Computed values

[rev-vdW-DF2] adsorbed SiH2Cl on NiSi(111) (mixed Ni/Si termination, 2.6 Si/nm² preadsorbed), supercell area of 1.16 nm²: shortest bond from adsorbate Si to surface Si = 2.35 Å, Si-H bond length within the adsorbate = 1.49 Å, Si-Cl bond length within the adsorbate = 2.08 Å
[B2GP-PLYP-D3(BJ)//ωB97X-D3(BJ)] gas-phase ion-pair dissociation e⁻ + SiH2BrI → SiH2I⁺ + Br⁻ + e⁻ (remark: not checked against measurements): thermochemical threshold energy at 0 K = 8.15 eV
[CCSD(T)//ωB97X-D3(BJ)] electron-impact dissociative attachment of RhH2F gas forming RhH2 and F⁻ (remark: not checked against measurements; a species has a lower, rearranged form): thermochemical threshold energy at 0 K = 0.34 eV
[binary-encounter-Bethe (BEB) theory on Hartree-Fock orbitals with an ωB97M-V threshold] gaseous Hhfac, name: hexafluoroacetylacetone (enol) (remark: not checked against measurements): total electron-impact ionization cross section at 12 eV = 0.141 Å², total electron-impact ionization cross section at 15 eV = 0.509 Å², total electron-impact ionization cross section at 20 eV = 1.65 Å², total electron-impact ionization cross section at 30 eV = 5.91 Å², total electron-impact ionization cross section at 50 eV = 11.3 Å², total electron-impact ionization cross section at 70 eV = 13.7 Å²
[RPBE//rev-vdW-DF2] cyclo[CH2CH2CH2CH2CH2] adsorbate on the Si-terminated (111) surface of NiSi2 (remark: the same calculation in rev-vdW-DF2 missed its lab check): adsorption energy (negative if bound) = 0.21 eV, formation energy (against CH4(g) and H2(g)) = 4.32 eV
[HSE06] m-ZrO2, B_O, Wyckoff position 4e, coordinated by 3 Zr and 1 O at an average distance of 2.21 Å (remark: an unsure finite-size correction; the host's gap may be too narrow): transition level above valence band (+5/+3) = 3.43 eV, transition level below conduction band (+5/+3) = 1.84 eV
[binary-encounter-Bethe (BEB) theory on Hartree-Fock orbitals with an ωB97M-V threshold] gaseous Mo(NMe2)3, name: tris(dimethylamido)molybdenum (remark: not checked against measurements; Hartree-Fock's electronic state may differ from DFT's): total electron-impact ionization cross section at 50 eV = 26.5 Å², total electron-impact ionization cross section at 70 eV = 28.2 Å², total electron-impact ionization cross section at 100 eV = 27.6 Å², total electron-impact ionization cross section at 200 eV = 22.1 Å², total electron-impact ionization cross section at 500 eV = 13.0 Å², total electron-impact ionization cross section at 1000 eV = 7.92 Å²
[HSE06 ΔSCF on r2SCAN+rVV10 geometries] dehydrated amorphous SiO2 surface exposing strained silicon atoms and bearing 1.4 free OH groups per square nanometer, surface Si atom (bonded to 4 O, and to N of the adsorbate; 1.5 Å below the adsorbate-free surface's top heavy atom) beside intact adsorbed NH3, θ = 0.69 nm⁻² (remark: its lab check passed, but had no case like this; one small patch, and a learned potential made the glass; the surface is metastable, as it has a lower form): core-level Si 2p3/2 binding energy (from the vacuum level of the adsorbate-free surface, calibrated to one measured line) = 109.51 eV, core-level Si 2p3/2 binding-energy shift (relative to the substrate's own line) = 0.66 eV
[CCSD(T)//ωB97X-D3(BJ)] electron-impact dissociative attachment of POI2 gas forming POI and I⁻ (remark: not checked against measurements): thermochemical threshold energy at 0 K = -2.44 eV
[LAK + Landauer transport] the hcp Ru(0001) / Si-terminated fluorite NiSi2(111) junction, listed from the bottom up, matched at 13:7 surface cells, strained by up to 1.7%, each crystal's close-packed rows turned from the last one's by 5° (remark: the same calculation in r2SCAN missed its lab check on sharp joins of pure metals; an idealized interface): specific resistance = 3.02 fΩ m², mean electron reflection probability (incident from the lower Ru) = 85.6 %, mean electron reflection probability (incident from the upper NiSi2) = 59.4 %, Landauer conductance per area = 0.2402 ×10¹⁵ S/m²
[optB86b-vdW] bilayer of MoSSe (Se-Mo-S from the bottom) on MoSSe (S-Mo-Se from the bottom) in AbA BaB stacking, site order: bottom to top, uppercase = anion (remark: not checked against measurements): valence band maximum relative to the vacuum above = -6.035 eV, conduction band minimum relative to the vacuum above = -4.765 eV
[rev-vdW-DF2] hydrogen interstitial in the subsurface region of tetragonal WSi2(112) (Si-terminated), H areal density 1.2 nm⁻², energetically preferred site between 2.15 and 4.3 Å deep (remark: this method missed its lab check on pure metals): absorption energy (H taken from gaseous ½ H2, negative if exothermic) = 0.99 eV, energy relative to H on the surface = 1.61 eV
[ωB97X-D3(BJ)] homogeneous gas-phase protolytic reaction between Al(C2H5)3 and HCl producing Al(C2H5)2Cl and C2H6: reaction entropy at 298 K and 1 bar = 3.8 J/(mol K), zero-point contribution to the reaction enthalpy = 14.7 kJ/mol
[r2SCAN + one-dimensional multiphonon theory with HSE06 coupling] Si, Fe_Si, spin magnetic moments of 3 and 4 μB in charge states +1 and 0, respectively (remark: the spin is unsure; the carrier changes its orbital on the way; such values missed their lab check badly, and real capture can be far faster): direct multiphonon capture cross-section at 300 K (hole capture at charge 0) = 4.1e-14 cm²
[r2SCAN] GaN (wurtzite), Sr content 4.17% and Ti content 4.17% of cation sites, zero external stress, random alloy modelled by one Ga44Sr2Ti2N48 SQS (remark: not checked against measurements): electromechanical coupling kt² = 1.7 %
[r2SCAN] amorphous InGaO_x (In/Ga = 1/2), O atom (bonded to 1 In and 2 Ga; 2.84 Å from the defect) at an O vacancy holding two H (charge 0; as two H on metals; the missing O was bonded to 4 Ga; nearest metals Ga at 1.6 Å, Ga at 2.1 Å, Ga at 2.3 Å, Ga at 2.3 Å and Ga at 3.2 Å) (remark: not checked against measurements; a learned potential made the glass; with the core hole its sign may differ): initial-state O 1s binding-energy shift (relative to its element's mean in the defect-free film) = -0.42 eV, initial-state O 1s binding-energy shift (relative to the same atom without the defect) = -0.25 eV
[r2SCAN-D4//ωB97X-D3(BJ)] gas-phase dissociative electron attachment e⁻ + ZrCl3(NEtMe) → ZrCl3⁻ + NEtMe (remark: not checked against measurements; a ground state's spin is unsure): thermochemical threshold energy at 0 K = 2.42 eV
[RPBE//rev-vdW-DF2] Ru(CH2CHCH2) adsorbed on Ru(0001) (remark: the same calculation in rev-vdW-DF2 missed its lab check): formation energy (against Ru(s), CH4(g) and H2(g)) = 3.75 eV
[HSE06 (partly with r2SCAN force constants) + T-matrix and Boltzmann transport] MgO (space group Fm-3m), Bi on Mg's site, charge +1, no free-carrier scattering (remark: the same calculation in r2SCAN missed its lab check on dopants that give free carriers; the defect's scattering is probably a little low): threshold defect concentration (lowering the lattice thermal conductivity at 300 K by 10%) = 1.1e+19 cm⁻³, threshold defect concentration (lowering the lattice thermal conductivity at 300 K by 50%) = 1.7e+20 cm⁻³
[r2SCAN+rVV10 + spin-orbit coupling] O adatom on free-standing monolayer GeS (puckered) (remark: one charge is never the lowest in HSE06 (negative U); an unsure charge correction; such values missed their lab check): transition level above valence band (-1/-2) = 1.67 eV, transition level below conduction band (-1/-2) = 0.28 eV, transition level relative to the vacuum level (-1/-2) = -3.66 eV
[B2GP-PLYP-D3(BJ)//ωB97X-D3(BJ)] the gas-phase dissociative ionization e⁻ + Rh(thd) → Rh⁺ + thd + 2 e⁻, thd: 2,2,6,6-tetramethyl-3,5-heptanedionato (remark: not checked against measurements; a ground state's spin is unsure; an atom's spin-orbit lowering may be too small): thermochemical threshold energy at 0 K = 10.81 eV
[r2SCAN-D4//ωB97X-D3(BJ)] homogeneous gas reaction in which CuCl oxidatively adds CH4 to afford CuH(CH3)Cl (remark: the same calculation in ωB97M-V missed its lab check on activation energies): activation enthalpy at 298 K (from separated reactants, triplet path) = 271.2 kJ/mol
[rev-vdW-DF2//r2SCAN+rVV10] fluorinated β-Ga2O3(010), θ(F) = 11.6 nm⁻², reaction Ga(hfac)2* + F* → Ga vacancy + GaF(hfac)2(g) at a top Ga atom (originally bonded to 3 F and 2 O), 1.37 nm² supercell (remark: not checked against measurements; a state may be metastable; the surface is metastable, as it has a lower form): desorption energy of the etch product = 3.02 eV
[PBEsol] diffusion of the interstitial N along the Σ3 (111)[1-10] symmetric tilt grain boundary in CsCl-type RhAl (remark: not checked against measurements): segregation energy from the same defect in bulk RhAl (negative if bound) = -1.27 eV
[ωB97X-D3(BJ)] gaseous HfH⁻, triplet, anion of: hafnium monohydride: zero-point energy = 0.079 eV, harmonic wavenumber = 1275 cm-1
[r2SCAN] Ge-doped wurtzite Al0.67Sc0.33N with Ge on 18.8% of cation sites and charge-compensating vacancies on 6.25% of cation sites, zero external stress, random alloy modelled by one Al20Sc16Ge9N48 SQS (remark: the same calculation in r2SCAN+rVV10 missed its lab check): optical permittivity perpendicular to c = 5.25, optical permittivity along c = 5.41
[r2SCAN] amorphous mixed oxide of indium, gallium and zinc in the atomic proportions 1:1:2, Ga atom (bonded to 4 O; 3.69 Å from the defect) at an O vacancy holding one H (charge -1; as H on metal; the missing O was bonded to 1 In, 1 Ga and 2 Zn; nearest metals Zn at 1.9 Å, Zn at 1.9 Å, In at 2.5 Å, Ga at 2.9 Å and In at 3.4 Å) (remark: not checked against measurements; a learned potential made the glass; it may ionize in a larger cell; metals trap two of the electrons, and in HSE06 such forms are almost never as stable as charge +1; includes a lasting rearrangement of the glass; without the cell's charged background, about 0.2 eV higher per unit of positive charge; with the core hole its sign may differ): initial-state Ga 1s binding-energy shift (relative to its element's mean in the defect-free film) = 0.12 eV, initial-state Ga 1s binding-energy shift (relative to the same atom without the defect) = 0.20 eV
[r2SCAN + defect scattering theory] RuSi (space group Pm-3m), Al_Ru (remark: not checked against measurements): residual resistivity in the dilute limit = 3.59 μΩ cm per at.%
[r2SCAN] P21/c ZrO2 with 6.25% of the cations replaced by Gd, charge-balanced by O vacancies at 1.56% site concentration, zero external stress, random alloy modelled by one Zr30Gd2O63 SQS (remark: not checked against measurements): shortest edge of the pseudocubic cell = 5.193 Å, middle edge of the pseudocubic cell = 5.233 Å, longest edge of the pseudocubic cell = 5.361 Å
[PBEsol] hydroxylated (0001) surface of α-Al2O3 at a bridging OH coverage of 15.3 nm⁻², band of the C-H stretch of CH bonded to two C and Hf (the lower in wavenumber of 2 such; one mode per cell) at the reacting site after the step O-H* + Hf(MeCp)2Me(OMe) → O-Hf(MeCp)2(OMe)* + CH4, 1.4 nm² surface cell (remark: not checked against measurements; the product may have lower forms; rough, from few k-points): infrared intensity (per cell, summed over both in-plane directions) = 8.5 km/mol
[optB88-vdW on rev-vdW-DF2 geometries] dimerized Ge(100)-(2×1) with each dimer atom's dangling bond saturated by one H, ordered monolayer of the alkyne C6H10 (Ge-H* + R-C≡CH → Ge-CH=CHR*, R = butyl), molecules packed at 3.13 per nm², 1 to a cell (remark: not checked against measurements): reaction energy per molecule (from the uncoated surface and the gas, negative if favourable) = -2.29 eV
[PBEsol] TiN (space group Fm-3m), randomly distributed Cl_N substitutional defects, 5.8 defects per 100 lattice sites, i.e. 12% of the N sublattice: root-mean-square displacement of the atoms from their lattice sites = 0.17 Å, largest principal strain against the perfect crystal at equal volume (in any cell, uncertain by up to 2 points) = 0.7 %